We ran r²SCAN+U+rVV10 on monoclinic KCo2Cl6 (space group C2/c) and found that its magnetization M is 0.00 μ_B/atom.

We ran r²SCAN+rVV10 on trigonal CsAu3Se2 (space group P-3m1) and found that its 5p-projected electron count per Cs site in the occupied bands is 6.0, its centre of gravity of the occupied Cs 5p states with respect to the top of the valence band is -8.50 eV, its 5d-projected electron count per Au site in the occupied bands is 9.6, its centre of gravity of the occupied Au 5d states with respect to the top of the valence band is -3.29 eV, its 4p-projected electron count per Se site in the occupied bands is 4.6 and its centre of gravity of the occupied Se 4p states with respect to the top of the valence band is -3.13 eV.

When monoclinic La4IrPtSe2 (space group P2/m) is calculated with r²SCAN+rVV10, the 5d-projected electron count per La site in the occupied bands is 2.0, the occupied La 5d band center relative to the Fermi level is -2.90 eV, the 4f-projected electron count per La site in the occupied bands is 0.2, the occupied La 4f band center relative to the Fermi level is -2.45 eV, the 5d-projected electron count per Ir site in the occupied bands is 8.1 and the occupied Ir 5d band center relative to the Fermi level is -2.52 eV.

We ran r²SCAN+rVV10 on hexagonal La6FeTe2 (space group P-62m) and found that its formation enthalpy is -0.75 eV per atom.